First-principles data

ωB97M-V//ωB97X-D3(BJ) run on gas-phase dissociative ionization e⁻ + SiH3(NEt2) → SiH2(NEt2)⁺ + H + 2 e⁻ (remark: not checked against measurements) finished: thermochemical threshold at 0 K = 9.83 eV
r²SCAN+rVV10 on rev-vdW-DF2 geometries run on adsorbate-free Cu(111) surface, ordered monolayer of the carboxylic acid C12H22O2 (R-COOH → RCOO* + ½ H2, R = undec-10-enyl), coverage 4.55 molecules nm⁻², 1 per surface cell (remark: not checked against measurements) finished: average reaction energy per adsorbate (uncoated surface and gas as reference, negative = favourable) = -1.63 eV, φ (uncoated substrate) = 4.94 eV
rev-vdW-DF2 run on Mo((CH3)3CN)2(N(CH3)2)2 adsorbed on Mo(111) (remark: this method missed its lab check on binding energies; some starts fell apart, so it may be short-lived) finished: adsorption Gibbs free energy ΔG_ads(T, p) at T = 200 °C and p = 10 Pa, harmonic approximation = -2.86 eV, adsorption Gibbs free energy ΔG_ads(T, p) at T = 300 °C and p = 10 Pa, harmonic approximation = -2.45 eV, adsorption Gibbs free energy ΔG_ads(T, p) at T = 400 °C and p = 10 Pa, harmonic approximation = -2.04 eV
DFT-r2SCAN run on polar orthorhombic (Pca21) HfO2 with Ca on 3.12% of the cation sites and compensating vacancies on 1.56% of the O sites, (111) film at -3% biaxial strain, one quasi-random Hf31CaO63 cell, single domain, axis 1 the long one and 3 along the polarization as counted from fluorite (remark: not checked against measurements) finished: piezoelectric constant e33 = -1.79 C/m², piezoelectric constant e31 = -1.09 C/m², piezoelectric constant e32 = -1.67 C/m², piezoelectric constant e15 = -0.12 C/m², piezoelectric constant e24 = 0.68 C/m²
RPBE + harmonic transition-state theory run on cubic Co in Fm-3m, No. 225, B_i diffusion, ferromagnetic state (remark: this method missed its lab check on diffusivities) finished: base-10 logarithm of the diffusivity D (m²/s) at 100 °C = -24.2, base-10 logarithm of the diffusivity D (m²/s) at 400 °C = -16.0, base-10 logarithm of the diffusivity D (m²/s) at 800 °C = -12.1, activation energy for diffusion from the Arrhenius slope at 400 °C = 1.38 eV, log₁₀ of the diffusivity prefactor in m²/s at 400 °C = -5.7
HSE06-D3(BJ)//r²SCAN+rVV10 run on α-cristobalite SiO2(101) with single silanols (one OH per surface Si) at 4.9 per nm², reaction OH* + CF3COOH → O2CCF3* + H2O (surface group's replacement), 1.63 nm² simulation cell (remark: not checked against measurements; a higher saddle may lie on the way; the saddle covers only a later part of the step) finished: activation barrier from the adsorbed state = 1.09 eV, E_TS relative to separated reactants = 0.23 eV, reverse barrier from the adsorbed products = 0.66 eV
DFT-r2SCAN run on InGaZnO4 in the amorphous state, O atom (bonded to 2 Ga and 2 Zn; 3.62 Å from the defect) at interstitial H (charge -1; as H on metal; nearest metals Zn at 1.7 Å, In at 2.1 Å, Zn at 2.9 Å, Ga at 3.0 Å and In at 3.2 Å) (remark: not checked against measurements; a learned potential made the glass; usually not the lowest form at this charge; includes a lasting rearrangement of the glass; without the cell's charged background, about 0.2 eV higher per unit of positive charge; with the core hole its sign may differ) finished: initial-state ΔBE(O 1s) vs. the O mean in the defect-free film = 0.05 eV, initial-state oxygen 1s core-electron binding energy minus that of the same atom without the defect = 0.12 eV
B3LYP-D4/C-PCM run on Ge-Si bond oxidation in an aqueous medium with HO2⁻ as the oxidant (SiGe represented by a Ge(SiH3)(OH)2-SiH3 cluster), 6 additional explicit water molecules, 1 M etchant, stepwise oxidation (remark: this method missed its lab check; ωB97M-V's barriers for Ge and SiGe are far above those from measured etch rates) finished: Gibbs free energy rise ΔG (25 °C, between the two barrier-defining points of ωB97M-V) = 18.4 kJ mol⁻¹
r²SCAN-D4//ωB97X-D3(BJ) run on gas-phase dissociative electron attachment e⁻ + Ru(EtCp)Me(CO)2 → Ru(EtCp)(CO)2 + CH3⁻ (remark: not checked against measurements) finished: thermochemical threshold at 0 K = 2.28 eV
r²SCAN+rVV10 run on SiH2I2 adsorbed on bare Rh(111), coverage 1.01 per nm², reacted: split into SiH (on Rh), H (on Rh) and 2 × I (on Rh), 1 Si-H and 2 I-Si bonds opened finished: adsorbate Bader charge (all original atoms) = 0.73 e, adsorbate-induced work function change = -0.63 eV
optB88-vdW//rev-vdW-DF2 run on N2(ads) on Mo5Si3(110) with Si termination (remark: the same calculation in rev-vdW-DF2 missed its lab check on binding energies) finished: adsorption Gibbs free energy ΔG_ads(T, p) at T = 200 °C and p = 10 Pa, harmonic approximation = 0.62 eV, adsorption Gibbs free energy ΔG_ads(T, p) at T = 300 °C and p = 10 Pa, harmonic approximation = 0.84 eV, adsorption Gibbs free energy ΔG_ads(T, p) at T = 400 °C and p = 10 Pa, harmonic approximation = 1.06 eV
ωB97M-V//ωB97X-D3(BJ) run on the gas-phase dissociative electron attachment e⁻ + SiHFI2 → SiFI2 + H⁻ (remark: not checked against measurements) finished: thermochemical threshold at 0 K = 2.98 eV
rev-vdW-DF2//r²SCAN+rVV10 run on W(110) (clean surface), reaction Mo(NMe2)4 → Mo(NMe2)3* + NMe2* (Mo(NMe2)4 = tetrakis(dimethylamido)molybdenum) at a full inhibitor layer of bis(dimethylamino)dimethylsilane (bound by SiMe2(NMe2)2 → SiC4H12N* + C2H6N*; 1.3 per nm²), 1.48 nm² periodic slab model (remark: not checked against measurements; a product has no bond to the surface, and might desorb; the inhibitors move aside, over an unknown barrier) finished: E(adsorbed products) − E(separated reactants) = 0.98 eV
DFT-HSE06 run on rhombohedral ordered PbZr0.5Ti0.5O3 in R3m, No. 160, Ni_i (remark: a lower state may be missing; less sure for a partly filled d or f shell; the host's gap is unsure; this method missed its lab check) finished: E(0/+) - E_VBM = 3.85 eV, donor ionization energy (0/+) = 0.08 eV
ωB97X-D3(BJ) run on the gas-phase reaction MoCl5 + SiH(OSiH3)3 → Mo(Si(OSiH3)3)Cl4 + HCl, second reactant: a molecular model of a hydride; surface modeled: silica finished: H-Cl bond length in the second product (bond formed by the reaction) = 1.28 angstrom, Mayer bond order of the new H-Cl bond in the second product = 0.99
RPBE + Boltzmann transport run on AuCu3-type Sn3Y (remark: the same calculation in r2SCAN missed its lab check; the phonons aren't converged; the mean free path is too short for Boltzmann transport to be reliable) finished: resistivity due to electron-phonon scattering at 295 K = 26.0 micro-ohm cm, resistivity due to electron-phonon scattering at 373 K = 33.0 micro-ohm cm, resistivity due to electron-phonon scattering at 673 K = 59.4 micro-ohm cm
DFT-PBEsol run on perovskite-phase SrTiO3 with La occupying 1 of the Sr sites and Al occupying 1 of the Ti sites in 4 formula units, epitaxial (001) film at a biaxial strain of +3%, most stable of the arrangements tested, P1 structure (remark: not checked against measurements; for one orientation of the dopants) finished: strain-induced energy change ΔE from the zero-stress state = 99.3 meV per formula unit, mean biaxial stress (negative if compressive) = 7.7 GPa
r²SCAN + a Boltzmann size-effect model run on tetragonal Ta2Si in I4/mcm, No. 140, single-crystalline, (101) top surface, in-plane current with I ⟂ [11-1], specularity parameter p = 0 at all surfaces (remark: not checked against measurements; its bulk resistivity comes from a calculation that missed its lab check) finished: 295 K resistivity of a 5 nm-thick film = 57.9 micro-ohm cm, 295 K resistivity of a 10 nm-thick film = 49.3 micro-ohm cm, 295 K resistivity of a 20 nm-thick film = 44.7 micro-ohm cm
optB86b-vdW on r²SCAN geometries run on trigonal W2C in P-31m, No. 162, Ag_C, lowest-energy inequivalent site, rich limits bounded by the elemental phases or spontaneous vacancy formation, competing compounds not considered (remark: not checked against measurements) finished: heat of solution of bulk silver at the W-rich limit = 5.86 eV, heat of solution of bulk silver at the C-rich limit = 6.02 eV
r²SCAN+rVV10 run on polar orthorhombic (Pca21) ZrO2, (011) film, equibiaxial strain -1%, single domain, long axis labelled 1, polarization axis labelled 3 with its sense taken from the fluorite parent (remark: not checked against measurements) finished: out-of-plane d33,f of a substrate-clamped film = -1.70 pm/V
PBEsol on HSE06 geometries run on orthorhombic Si2N2O in Cmc2_1, No. 36, C_N, charge 0, spin 1/2, about C1 symmetry, nucleus: C with 3 Si at 1.80 to 1.81 Å, part of the defect and with the most spin finished: isotropic ¹³C hyperfine coupling constant = 46.6 MHz, ¹³C anisotropic hyperfine parameter b (A∥ = a + 2b) = 61.7 MHz, Voronoi spin population of the atom = 0.734 electrons
DFT-r2SCAN run on α-Al2O3 in R-3c, No. 167, Ga_Al-C_Al associate, charge +1, C1 symmetry, local vibrational mode: the 3rd highest of 3, mostly of atoms other than the defect's C finished: kinetic energy distribution (KED) fraction for the more strongly contributing of 2 O atoms located 1.30 Å from the defect C = 0.33, fraction of the mode's kinetic energy on an O atom 1.30 Å from the defect's C (smaller fraction of 2 such atoms) = 0.33, mode kinetic energy fraction on O at 1.29 Å from the defect's C = 0.33
rev-vdW-DF2 run on stepped Ir(211) slab with one Ga-for-Ir substitution in its topmost atomic plane finished: perpendicular height of gallium measured from the outermost atoms of the clean surface = 0.13 angstrom, distance of Ga from the ideal lattice position = 0.13 angstrom, nearest-neighbor Ga–Ir distance = 2.73 angstrom, Bader effective charge of Ga = 0.51 e, maximum displacement of the host atoms = 0.04 angstrom
rev-vdW-DF2 on r²SCAN+rVV10 geometries run on HfSiO4 in the amorphous state, one triplet O2 molecule, most stable site in a single supercell, center 2.65 Å from the nearest unperturbed host atom, shortest guest–host distance d(O–O) = 2.74 Å (remark: not checked against measurements; a learned potential made the glass; the search can miss sites where the gas takes an electron or reacts) finished: solution energy (relative to the free gas, negative if bound) = -0.04 eV
r²SCAN+rVV10//rev-vdW-DF2 run on decomposition of adsorbed SiClN(C(CH3)(NCH(CH3)2))(CH(CH3)2) to adsorbed N,N'-diisopropylacetamidinate and adsorbed SiCl on the silicon-terminated (111) surface of CoSi2, iPr-amd: N,N'-diisopropylacetamidinate (remark: not checked against measurements) finished: surface reaction energy ΔE, each adsorbate in its own cell = -0.26 eV
CCSD(T)//ωB97X-D3(BJ) run on gaseous PFBr2, name: dibromofluorophosphine finished: IE_v = 10.32 eV
B3LYP-D4/C-PCM run on second intermediate in the aqueous cleavage of the Si-Si bond of Si(SiH3)(PH2)(OH)-SiH3 (a cluster model of silicon with phosphorus) by F⁻, 3 further explicit waters, etchant at 1 mol/L, associative path; at this point: with the bond broken and a new group on the center finished: silicon–silicon separation along the bond to the leaving group = 4.144 angstrom, silicon–fluorine distance in the new bond = 1.641 angstrom, ∠(new bond, bond to LG) = 115 degrees
B3LYP-D4/C-PCM with no outer waters run on [Hg(C2H7NO)(H2O)3]²⁺(aq), roughly trigonal bipyramidal, singlet, ligand bound by 1 alcohol OH and 1 amine N, protonated at coordinated alcohol O; ligand, in any protonation state: ethanolamine finished: oxygen–hydrogen bond length for the most positive hydrogen = 0.973 angstrom, vibrational ZPE = 456.0 kJ mol⁻¹, CN(Hg) = 5
RPBE//r²SCAN+rVV10 run on Cl-covered Si(001)-2×1, reaction Sn (second layer) + Si (top layer) → Sn (top layer) + Si (second layer) (direct exchange between the top two layers; the two bonded atoms swap places directly, with no adatom or vacancy to help), 2.36 nm² cell (remark: not checked against measurements) finished: energy change of the reaction = -0.07 eV
scalar-relativistic r²SCAN run on isolated neutral F–Si diatomic system, lowest-energy electronic solution found, head-on encounter, energy as E_CM (remark: not checked against measurements) finished: distance of closest approach at 1 eV = 1.182 angstrom, distance of closest approach at 3 eV = 1.147 angstrom, distance of closest approach at 10 eV = 1.063 angstrom, distance of closest approach at 30 eV = 0.935 angstrom, distance of closest approach at 100 eV = 0.749 angstrom, distance of closest approach at 300 eV = 0.522 angstrom
r²SCAN with HSE06 band edges run on diamond cubic Si in Fd-3m, No. 227, Cr_Si (remark: a further charge may be stable; a charge may not be stable; this method missed its lab check) finished: most positive stable charge state = 0.00 e, minimum stable charge q_min = -1 e
r²SCAN+rVV10 run on polar orthorhombic (Pca21) ZrO2 with Ga on 6.25% of the cation sites and Ta on 6.25% of the cation sites, stress-free, one quasi-random Zr28Ga2Ta2O64 cell finished: mean Z* of Ga = 3.64 e, mean Z* of Zr = 5.37 e, mean Z* of Ta = 6.26 e, mean Z* of O = -2.66 e